First-principles data

MACE-MPA-0 (machine-learned potential) predicts that Na substituting for K in K2TcF6 (P-3) (1 in 6) has a substitution energy of 0.6 eV. N12 gives a (100) slab of BeHg3S4 (I-42m, #121) (5.6 Å thick film) an electron affinity of 4.7 eV. optB88-vdW gives MgPtTe (F-43m) a density of states within about 0.4 eV of the Fermi level of 0.168 states/eV per atom. DFT (r2SCAN) gives C2PSnTi4 (P-6m2, #187) a lattice constant a of 3.178 Å and a lattice constant c of 12.58 Å. rSCAN gives Pt4Sc2Zn3 (C2/m, #12) (remark: doubtful: it includes the strain energy of another functional's geometry) an energy of formation of -0.9 eV/atom. DFT (PBEsol) predicts that CoH6K2Mg (P-3, #147) has a density of states within about 0.4 eV of the Fermi level of 0.274 states/eV per atom. DFT (LDA) predicts that a (101) slab of Ir3MgNb2 (P4/mmm, #123) (11.3 Å thick film) has a work function of 4.0 eV. DFT (LDA) gives a nanosheet of F2O6P2Zr (P-3m1, #164) (2 layers thick) an ionization energy of 8.2 eV. WC gives Mo2Si16W9 (P1, #1) (pair in the close arrangement) a theoretical gap between filled and empty levels of 0.000 eV. DFT (PBEsol) predicts that a (110) slab of CoHfMoTi (F-43m, #216) (6.6 Å thick film) has a density of states within about 0.2 eV of the Fermi level of 1.313 states/eV per atom. DFT (r2SCAN) predicts that a H_{i}⁰ center in GaMgPd2 (P4/mmm, #123) (supercell of 32 atoms) has a largest shift of a host atom of 0.179 Å. HSE06+D3(BJ) predicts that a Sb_{Se} center (site 4 of 7) in Hf2Se7Te3Zr3 (P1, #1) (site fraction 1/14) has a substitution energy of 2.5 eV. DFT (r2SCAN) gives a (010) slab of AsIrTe (P21/c, #14) (12.3 Å thick film) a surface energy of 1.3 J/m2. DFT (r2SCAN) gives a Mn_{Si} center in orthorhombic beryllium silicon nitride (site fraction 1/8) (remark: doubtful: the cell isn't fully relaxed) a net spin moment of the cell of 3 μB and a largest spin moment on one atom of 2.516 μB. MACE-MPA-0 (machine-learned potential) gives a (100) slab of Ge2NpRh2 (I4/mmm, #139) (6.1 Å thick film) a surface energy of 1.5 J/m2. r²SCAN-L gives a Pd_{Ag} center (10-fold site) in Ag2AuSr (R3m, #160) (site fraction 1/16) a density of states within about 0.4 eV of the Fermi level of 0.329 states/eV per atom. vdW-DF2 gives an Ag_{La}⁰ center (next to 3 Ag and 4 Ni) in AgLa2Ni (P21/m, #11) (vs. pure elements, 32 atoms/cell) (remark: doubtful: it includes the strain energy of another functional's geometry) a defect formation energy of 0.4 eV. hybrid DFT (HSE06) predicts that Sn substituting for In in Li2In2STe3 (C2) (1 in 8) has a theoretical widest gap near the Fermi level of 1.032 eV and a theoretical gap between filled and empty levels of 0.000 eV. optB88-vdW gives a (101) slab of Nb2Ti (I4/mmm, #139) (12.4 Å thick film) a density of states within about 0.2 eV of the Fermi level of 1.206 states/eV per atom. hybrid DFT (HSE06) predicts that a (010) slab of CdPb3SSe3 (Cm, #8) (6.3 Å thick film) has a surface energy of 0.4 J/m2. DFT (r2SCAN) gives a Ni_{Fe}⁰ center in FeGe4La2Ni (Amm2, #38) (vs. pure elements, 32 atoms/cell) a defect formation energy of -1.3 eV. r²SCAN+rVV10 predicts that a V_{O}⁰ center (site 3 of 6) in AlCd3InO6 (R3m, #160) (vs. pure elements, 33 atoms/cell) has a defect formation energy of 2.7 eV. DFT (r2SCAN) predicts that a (11-20) slab of GaPtSr (P-6m2, #187) (10.8 Å thick film) has a surface energy of 0.9 J/m2. DFT (r2SCAN) predicts that In substituting for Zn in LaAu2Zn2 (I4/mmm) (1 in 10) has a density of states within about 0.4 eV of the Fermi level of 0.530 states/eV per atom.